First-principles data

When the V_Ba defect in Y₂BaTe₄ in Pnma (in the growth regime where the defect forms most readily) is calculated with r2SCAN+rVV10 with HSE06 band edges (remark: further charges may be stable), the charge-state -1 formation energy (EF at the VB maximum) is 1.83 eV and the charge-state -2 formation energy (EF at the VB maximum) is 1.98 eV.
We ran r2SCAN on a learned potential's paths on Al migration by the interstitial mechanism in Al6Ge5 in R-3c (path: the easiest) (remark: The barrier in all three directions came out 0.08 eV below that of the easiest path, which can't be so. The two calculations differ in their size corrections or in the hops that they took to DFT, and both are that unsure) and found that its migration barrier Em is 0.33 eV.
When the (110) Sn₂CaO₄ surface in Imma (half a plane of Sn termination above O) is calculated with r²SCAN, the displacement of surface tin atoms away from the middle of the slab is -0.40 Å.
When the (100) surface of YCuO3 in Pbcm (ending in YO2 over O) is calculated with r²SCAN, the calculated electronic band gap of the surface is 0.70 eV.
When the (100) BaSiP₂O₈ surface in C2/m (O termination above O, from the bulk band edges) is calculated with r²SCAN, the CBM depth below vacuum is 3.01 eV.
We ran HSE on the (111) surface of Y2CuO4 in Cmce (ending in 2 O over 2 Y, from the bulk band edges) and found that its CBM depth below vacuum is 3.35 eV.
We ran r2SCAN+rVV10 on the (001) PbF₄ surface in I4/mmm (F termination above PbF₂, from the bulk band edges) and found that its ionisation energy is 11.28 eV.
When TiGeTe in P4/nmm is calculated with r2SCAN+rVV10, the calculated monolayer band gap is 0.00 eV.
We ran r2SCAN with HSE06 band edges on the V_Ta defect in tetragonal double perovskite TaYBa₂O₆ (remark: further charges may be stable) and found that its (+3/-1) thermodynamic transition level above the valence band edge is 1.68 eV, its (+3/-1) thermodynamic transition level below the conduction band edge is 3.38 eV, its (-1/-5) thermodynamic transition level above the valence band edge is 2.11 eV and its (-1/-5) thermodynamic transition level below the conduction band edge is 2.95 eV.
We ran r2SCAN with HSE06 band edges on interstitial H in YMo2SbO9 in C2/c and found that its luminescence band width at 300 K for capture of a hole by the defect with charge 0 is 0.65 eV.
We ran HSE on the Pbᵢ defect in litharge (PbO) and found that its (-1/-2) thermodynamic transition level above the valence band edge is 1.94 eV and its (-1/-2) thermodynamic transition level below the conduction band edge is 0.02 eV.
We ran r²SCAN on C on O's site next to Mg on Hf's site in monoclinic HfO2 in P21/c and found that its E_bind (isolated defects minus complex) for (C_O–Mg_Hf) (q = +2) from C_O (q = +4) + Mg_Hf (q = -2) is 3.35 eV, its E_bind (isolated defects minus complex) for (C_O–Mg_Hf) (q = +1) from C_O (q = +3) + Mg_Hf (q = -2) is 2.49 eV, its E_bind (isolated defects minus complex) for (C_O–Mg_Hf) (q = 0) from C_O (q = +2) + Mg_Hf (q = -2) is 2.01 eV, its E_bind (isolated defects minus complex) for (C_O–Mg_Hf) (q = -2) from C_O (q = 0) + Mg_Hf (q = -2) is 0.41 eV and its E_bind (isolated defects minus complex) for (C_O–Mg_Hf) (q = -4) from C_O (q = -2) + Mg_Hf (q = -2) is -1.48 eV.
When Al on Zr's site in Zr3TiO8 in I-42m (site 4d at 0 0.5 0.25, in the growth that favours it most) is calculated with r2SCAN with HSE06 band edges (remark: further charges may be stable), the energy of defect formation with the Fermi level at the gap centre is 0.37 eV.
We ran r²SCAN on the (0001) Cr₂PbK₂O₈ surface in R3̄m (K termination above 3 O) and found that its γ_surf is 0.28 J/m2.
When the (111) InY₃N surface in Pm3̄m (half a plane of N termination above Y₃In) is calculated with r²SCAN, the displacement of surface nitrogen atoms away from the middle of the slab is -0.45 Å.
When the (001) InCa₂N surface in Cmcm (InCa2N termination above InCa2N) is calculated with r²SCAN, the vacuum work function is 3.33 eV.
We ran HSE on C on P's site next to Se on P's site in zinc-blende InP in F-43m and found that its E_bind (isolated defects minus complex) for (C_P–Se_P) (q = 0) from C_P (q = -1) + Se_P (q = +1) is 0.33 eV.
When the (101̄1) CeRbTe₂ surface in R3̄m (half a plane of Rb termination above Te) is calculated with r2SCAN+rVV10, the displacement of surface rubidium atoms away from the middle of the slab is 0.04 Å.
When the (01-1) surface of Cu2InAlSe3S in P1 (ending in Cu over S, from the bulk band edges) is calculated with HSE, the CBM depth below vacuum is 4.20 eV.
We ran r2SCAN with HSE06 band edges on the Mg_Y defect in Y₃ONS₂ in C2/m (4i Wyckoff site with reduced coordinates (0.2, 0, 0.67)) (remark: further charges may be stable) and found that its (0/-1) thermodynamic transition level above the valence band edge is 0.80 eV and its (0/-1) thermodynamic transition level below the conduction band edge is 2.43 eV.
When the V_Se defect in ordered SrSe₀.₂₅S₀.₇₅ in C2/m is calculated with HSE (remark: further charges may be stable), the (+2/+1) thermodynamic transition level above the valence band edge is 1.62 eV, the (+2/+1) thermodynamic transition level below the conduction band edge is 1.66 eV, the (+1/0) thermodynamic transition level above the valence band edge is 2.75 eV and the (+1/0) thermodynamic transition level below the conduction band edge is 0.52 eV.
We ran r²SCAN on the (100) PtFe₄W surface in F4̄3m (half a plane of Pt termination above 2 Fe) and found that its γ_surf is 2.65 J/m2.
When the (100) surface of SrCaSn2O6 in Pmn21 (ending in SrCaO2 over 2 O, from the bulk band edges) is calculated with r²SCAN, the ionisation energy is 4.73 eV.
We ran r2SCAN+U on ScNiSr₃O₆ in C2/c and found that its atomic volume is 13.3 Å³ per atom.